DFT results

rutile SnO2 in P42/mnm, Ir on Sn's site, net spin 1 μB at charge +2 and 2 μB at charge +1; DD-r²SCAN; double donor level (2+/+) above E$_{v}$: 0.58 eV; double donor level (2+/+) below E$_{c}$: 3.40 eV
H-containing amorphous SiBCN (8 at.% H, simulated as Si$_{28}$B$_{24}$N$_{54}$C$_{8}$H$_{10}$), reaction B-N + HBr → B-Br + H-N of one molecule with one B-N bond, at one 1.44 Å bond picked as typical, with the attacked B bonded to 2 N and 1 C, and the leaving N to 2 B and 1 Si at angles of 98° and 129° to the bond; PBE0-D3(BJ) on r²SCAN+rVV10 geometries (remark: the same calculation in r2SCAN+rVV10 missed its lab check on reaction energies; the glass is a bond-switching model; this glass's gap and easiest reactions may be those of defects; the attacked bond doesn't fully break); Δ$_{r}$E relative to the infinitely separated molecule and glass, negative if exoergic: 0.04 eV
β-Ga2O3 (C2/m) with Ta on 8.33% of the Ga sites (3.2×10²¹ cm⁻³), periodic array of neutral dopants, site beside 6 O, at the undoped r2SCAN lattice, site symmetry m, no spin-orbit coupling; TASK on r²SCAN geometries (remark: the same calculation in HSE06 missed its lab check; dopant states pin the Fermi level, so the carrier count is an estimate); optical bandgap increase with E$_{F}$ raised rigidly in the undoped host bands to give the same electron count: 1.148 eV; electron optical mass (pristine host, rigid-band model, same carrier concentration): 0.467 m_e; unscreened free-carrier plasma energy from rigid filling of the undoped host's conduction bands to the same electron concentration: 1.94 eV
hydroxylated monoclinic HfO$_{2}$($\bar{1}$11) with 2.3 terminal and 2.3 bridging OH/nm², reaction O-H* + O-Zr(C5H5)(NMe2)2* → (O)2Zr(C5H5)(NMe2)* + HNMe2 (later ligand exchange; following O-H* + ZrCp(NMe2)3 → O-Zr(C5H5)(NMe2)2* + HNMe2; the grafted Zr is bonded to two O of the surface), 1.31 nm² cell; transition-state theory on HSE06-D3(BJ)//r²SCAN+rVV10 (remark: r2SCAN+rVV10 missed its lab check on barriers; a higher saddle may lie on the way; the products lie above the transition state); log10 k (k in s⁻¹) at 100 °C: -2.6; log10 k (k in s⁻¹) at 200 °C: 0.8; log10 k (k in s⁻¹) at 300 °C: 3.0; log10 k (k in s⁻¹) at 400 °C: 4.5
uncoated RuAl(110) substrate, ordered monolayer of the alkyne C6H10 (R-C≡CH → RCC* + ½ H2, R = butyl), 3.99 molecules per nm², 1 per cell; optB88-vdW on rev-vdW-DF2 geometries (remark: not checked against measurements; r2SCAN+rVV10's magnetism here may be an artefact); grafting energy per molecule from the vapour onto the ungrafted surface (favourable when negative): -2.50 eV
Mo(110) (clean), band of the antisymmetric C-H stretch of CH3 bonded to Si (2 modes per cell) at the reacting site after the step SiHMe3 → SiMe3* + H*, 1.1 nm² cell; r²SCAN+rVV10 (remark: the product may have lower forms); average bond length for the stretching mode: 1.093 Å; interatomic force constant along the bond axis, from the Cartesian Hessian: 30.3 eV/Å²
vacant O site near the interface of orthorhombic-phase HfO$_{2}$(100) on amorphous SiO$_{2}$, 0.6 Å into the amorphous SiO2 from interface 1, at a site bonded to 1 Hf + 1 Si; HSE06 hybrid DFT (remark: one site in one model; shallow levels aren't counted; the carrier is trapped on other atoms nearby); stable charge q for E$_{F}$ at the VBM of orthorhombic HfO$_{2}$: 2 e; stable charge state with the Fermi level at the CBM of orthorhombic HfO$_{2}$: -2 e
Si2N2O in Cmc21, Bi on Si's site, net spin 0 μB at charge -1 and 1 μB at charge -2; HISS (remark: it has rearranged away from the named sites; one charge is never the lowest (negative U); this method missed its lab check); double acceptor level (-/2-) above E$_{v}$: 6.66 eV; double acceptor level (-/2-) below E$_{c}$: 0.77 eV
rutile GeO2 (P42/mnm) with Zr on 2.08% of the Ge sites (7.5×10²⁰ cm⁻³), periodic array of neutral dopants, at the undoped r2SCAN lattice, no spin-orbit coupling; TASK on r²SCAN geometries (remark: not checked against measurements); computed undoped band-gap energy E$_{g0}$: 3.378 eV; computed doped-supercell band gap (filled to empty bands, sampled k-points): 3.497 eV
rutile TiO$_{2}$ in No. 136, Ti-site vanadium, net spin 1 μB at charge 0 and 2 μB at charge -1; r2SCAN meta-GGA (remark: depends on the cell's size); configuration-coordinate difference ΔQ between the q = 0 and q = -1 equilibrium geometries: 2.88 amu^½ Å; maximum ionic displacement between the 0 and -1 charge states: 0.17 Å
amorphous multicomponent oxide with In, Ga and Zn cations in a mole ratio of 3:2:1, O atom (bonded to 2 In and 2 Ga; to 1 In and 2 Ga without the defect; 2.55 Å from the defect) at an O vacancy (charge 0; the missing O was bonded to 2 In and 2 Ga; nearest metals Ga at 1.7 Å, Ga at 1.8 Å, In at 2.0 Å, In at 2.4 Å and In at 3.5 Å); r2SCAN meta-GGA (remark: such values missed their lab check; a learned potential made the glass; includes a lasting rearrangement of the glass); C_Q(¹⁷O): -3.53 MHz; quadrupolar asymmetry parameter η$_{Q}$: 0.20
alpha-quartz SiO$_{2}$, interstitial B (B$_{i}$), net spin 1 μB at charge 0 and 0 μB at charge -1, in a metastable form at charge 0; HISS (remark: one charge is never the lowest (negative U); other motions may carry the capture; one vibration describes it poorly; such barriers missed their lab check, and real ones can be far lower); Marcus electron-capture barrier, q = 0: 0.56 eV
Mg_5/(2×2)-O/Ru(0001) (θ_O = 0.25 ML, O at hcp sites); r²SCAN+rVV10 (remark: the slab's magnetism may be an artefact; this method missed its lab check; reactions weren't searched for, so a lower one may exist); energy difference E(surface bonds broken) − E(lowest intact form): -4.41 eV
manganese substituted on an Si site at the coincidence interface of tetragonal MoSi$_{2}$(110) with Si-terminated 3C-polytype SiC(111), one solute atom per 0.71 nm², matched at 4:9 surface cells, rotated by 0.1°, SiC strained by -2% and -2.3%; RPBE (remark: the same calculation in r2SCAN missed its lab check; an idealized interface, with no sites tried inside the SiC); ΔW$_{sep}$ per solute atom (Rice-Wang), solute on the MoSi$_{2}$ fracture surface, negative for embrittlement: -0.34 eV
clean monoclinic ZrO$_{2}$($\bar{1}$11) surface, N atom (bonded to 2 C and Zr, and to Zr of the surface; one of 2 alike) of intact adsorbed Zr(NEtMe)4, coverage 0.75 per nm²; r²SCAN ΔSCF on r²SCAN+rVV10 geometries (remark: not checked against measurements); N 1s core-electron binding energy shift ΔCEBE relative to N with 2 C and Zr as bonded neighbours in Zr(NEtMe)4 vapour: -0.15 eV; initial-state part of the N 1s shift (relative to N bonded to 2 C and Zr in gaseous Zr(NEtMe)4): 0.87 eV; final-state (screening) part of the N 1s shift (relative to N bonded to 2 C and Zr in gaseous Zr(NEtMe)4): -1.02 eV
rutile GeO$_{2}$ in No. 136, Ge-site As (As$_{Ge}$), charge 0, spin 1/2, about D2h symmetry, nucleus: O with 3 Ge at 1.87 to 1.91 Å, 4.42 Å from the atom with the most spin, mean of 8 alike; r²SCAN on HSE06 geometries (remark: this charge is never the stable one; in a test radical the isotropic part was over 25% off the all-electron value); isotropic ¹⁷O HFCC: -10.0 MHz; uniaxial hyperfine constant b of the oxygen-17 nucleus (A∥ = a + 2b): -0.89 MHz
ordered Ga$_{0.25}$Al$_{0.75}$P in No. 215, Ga-site Y (Y$_{Ga}$), an ordered alloy, in the growth that favours it most, with chemical potentials relative to the elements of -2.7 eV for Y and 0 eV for Ga; r²SCAN with HSE06 band edges (remark: not converged with the cell's size; the defect may not keep this charge in a larger cell; not checked against measurements); E$_{form}$ at the VBM (q = +1): 2.65 eV
amorphous indium-gallium oxide (1:1 In:Ga), Ga atom (bonded to 4 O; 3.25 Å from the defect) at interstitial H (charge -1; as H on metal; nearest metals In at 1.8 Å, Ga at 2.9 Å, Ga at 3.0 Å, Ga at 3.2 Å and Ga at 3.3 Å); r2SCAN meta-GGA (remark: not checked against measurements; a learned potential made the glass; usually not the lowest form at this charge; without the cell's charged background, about 0.2 eV higher per unit of positive charge; with the core hole its sign may differ); ΔE$_{B}$(Ga 1s, initial state) with respect to the pristine-film Ga average: 0.39 eV; initial-state Ga 1s core-level binding energy shift relative to the same atom in the defect-free structure: 0.03 eV
diamond-cubic Ge in No. 227, Au substitutional (Au$_{Ge}$), at the measured lattice, charge 0, spin 1/2, about Cs symmetry, nucleus: Ge with 3 Ge at 2.41 to 2.47 Å and 1 Au at 2.48 Å, 3.89 Å from the atom with the most spin; DD-PBE0 on HSE06 geometries (remark: sensitive to the k-mesh); atomic spin population (Voronoi partitioning): 0.007 electrons
diamond cubic Si in Fd-3m, Rh on Si's site, neutral, 1 unpaired electron; PBEsol (partly with r²SCAN force constants) + T-matrix and Boltzmann transport (remark: the same calculation in r2SCAN missed its lab check; leaves out scattering by the defect's spin or reorientation; rough, as its electronic state depends on the k-points); defect density required to reduce the lattice thermal conductivity by 10% at 300 K: 1.1e+18 cm^-3; defect density required to reduce the lattice thermal conductivity by 50% at 300 K: 3.4e+19 cm^-3
gaseous TaOF, name: fluorooxotantalum; ωB97M-V//ωB97X-D3(BJ) (remark: not checked against measurements; spin-contaminated; lacks much of the ion's spin-orbit lowering); AEA: 1.67 eV
O vacancy with 2 N in place of 2 O beside it near the interface of amorphous HfO$_{2}$ on amorphous InGaZn$_{4}$O$_{7}$, 0.6 Å into the amorphous InGaZn4O7 from interface 1; HISS (remark: one site in one model; a metastable level in HSE06; a nearby site is lower; a lower state of another sort isn't counted; includes a wider rearrangement of the stack; an unsure charge correction; the same calculation in HSE06 missed its lab check); ε(+5/+4) − E$_{VBM}$, a-InGaZn$_{4}$O$_{7}$: 1.87 eV
short-circuited stack of SrO-ended SrRuO$_{3}$(001) bottom electrode, tetragonal P4mm BaTiO$_{3}$ (001) film and SrO-ended SrVO$_{3}$(001) top electrode, 17 cation planes thick, ending in TiO2, cubic perovskite SrRuO3 and cubic perovskite SrVO3 strained to fit the film, abrupt single-domain model, polarized away from the top interface, reached by spontaneous reversal from the opposite polarity, planes counted from the interface that the polarization points away from; r²SCAN+rVV10 (remark: not checked against measurements); out-of-plane polar displacement of cations relative to anions in cation layer 13: 0.12 Å; out-of-plane polar displacement of cations relative to anions in cation layer 14: 0.11 Å; out-of-plane polar displacement of cations relative to anions in cation layer 15: 0.12 Å; out-of-plane polar displacement of cations relative to anions in cation layer 16: 0.11 Å; out-of-plane polar displacement of cations relative to anions in cation layer 17: 0.09 Å
zinc-blende InP in No. 216, vacancy-mediated Zr diffusion on the In sublattice, path: the lowest for long-range travel, charge -2; r2SCAN meta-GGA (remark: this method missed its lab check); lowest principal component of the activation elastic dipole tensor, transition state minus the orientation average of the ground state (positive if the crystal expands): -3.5 eV; middle principal value of the elastic dipole difference between the transition state and the orientational average of the ground state, positive for expansion: 0.7 eV; highest principal value of the activation elastic dipole tensor (saddle point minus orientation-averaged ground state, positive for expansion): 4.2 eV